Computed values

According to HSE06 ΔSCF on r2SCAN+rVV10 geometries, a C atom (bonded to 3 H and Al; one of 4 alike) of intact adsorbed [AlMe2Cl]2 on (101)-oriented α-cristobalite SiO2 with a single-silanol surface concentration of 4.9 × 10¹⁴ cm⁻² (coverage 0.61 per nm²) (remark: its lab check passed, but had no case like this; partly dissociated, with a bond stretched by over 18%) has a BE(C 1s) relative to E_vac of the surface prior to adsorption (single-line experimental calibration) of 288.85 eV.
At the HSE06 ΔSCF on r2SCAN+rVV10 geometries level, a C atom (in C9H17N2Zr; bonded to 3 H and N; C-N 1.46 Å; one of 3 alike) of the adsorbed product of the step O-H* + ZrCp(NMe2)3 → O-Zr(C5H5)(NMe2)2* + HNMe2 on non-crystalline HfO2 carrying 6.7 OH per nm² of surface (coverage 0.84 per nm²) (remark: its lab check passed, but had no case like this; one small patch, and a learned potential made the glass; the product may have lower forms) shows a BE(C 1s) relative to E_vac of the surface prior to adsorption (single-line experimental calibration) of 289.70 eV.